DFT results

When NbSbCl (P3m1) is calculated with TPSS (remark: doubtful: it includes the strain energy of another functional's geometry), the formation enthalpy is -0.51 eV/atom.

We ran MACE-MPA-0 (machine-learned potential) on ordered In0.5Ga0.5As (Cm) and found that its formation enthalpy is -0.28 eV/atom.

Experimentally, SiC (phase not stated) has a formation enthalpy of -65.3 kJ/mol, or -0.338 eV/atom (298 K). We ran LDA on silicon carbide (P6_3/mmc) and found that its formation enthalpy is 0.44 eV/atom.

When Hg5Ca (F-43m) is calculated with PBE+D4, the formation enthalpy is -0.15 eV/atom.

When Cs2AuF4 (I4/mmm) is calculated with SevenNet-l3i5 (machine-learned potential), the formation enthalpy is -2.01 eV/atom.

We ran revPBE+D3(BJ) on ordered Mg0.5Zn0.5O (Pmm2) (Pmm2-ordered) (remark: doubtful: it includes the strain energy of another functional's geometry) and found that its formation enthalpy is -1.98 eV/atom.

We ran SevenNet-0 (machine-learned potential) on ZrTaSe2 (P-6m2) and found that its formation enthalpy is -0.50 eV/atom.

We ran PET-OMat-S (machine-learned potential) on Na2Ni3P2Cl2 (C2/c) and found that its formation enthalpy is -0.58 eV/atom.

We ran LDA on GeSb2Se4 (I-4m2) and found that its formation enthalpy is -0.17 eV/atom.

When FeMnSr2O6 (P4/mmm) is calculated with PBE, the formation enthalpy is -2.12 eV/atom.

When NbBiSr2O6 (Amm2) is calculated with r²SCAN+rVV10, the formation enthalpy is -2.57 eV/atom.

We ran PBE+U on VCaKO4 (Cmcm) and found that its formation enthalpy is -2.78 eV/atom.

We ran PBE+U on VTaO4 (I41md) and found that its formation enthalpy is -3.05 eV/atom.

When bismuth ferrite (P4mm) is calculated with PBEsol (remark: not the ground state), the formation enthalpy is -1.23 eV/atom.

When tetragonal BaPbO3 (I4/mcm) is calculated with PBE, the formation enthalpy is -1.67 eV/atom.

We ran PET-MAD-S 1.6 (machine-learned potential) on TaNb5N6 (C2/m) and found that its formation enthalpy is -1.17 eV/atom.

We ran LDA on ordered HgCl0.5I0.5 (I4mm) and found that its formation enthalpy is -0.58 eV/atom.

We ran TPSS on Ga2ZnNi (P-3m1) (remark: doubtful: it includes the strain energy of another functional's geometry) and found that its formation enthalpy is -0.13 eV/atom.

When NiMgO2 (P3m1) is calculated with PBE, the formation enthalpy is -1.66 eV/atom.

When YKS2 (R-3m) is calculated with TPSS, the formation enthalpy is -1.99 eV/atom.

We ran PBE+D3(BJ) on ReMoS3Se (P3m1) and found that its formation enthalpy is -0.64 eV/atom.

When HfAl2ZnO6 (P-3m1) is calculated with optB88-vdW (remark: doubtful: it includes the strain energy of another functional's geometry), the formation enthalpy is -3.03 eV/atom.

We ran PBEsol on lead scandium niobate (P4/mmm) and found that its formation enthalpy is -2.32 eV/atom.

As measured, InSb (F-43m) has a formation enthalpy of -0.158 eV/atom (cubic, 298 K). When zinc-blende InSb (F-43m) is calculated with PBEsol, the formation enthalpy is -0.07 eV/atom.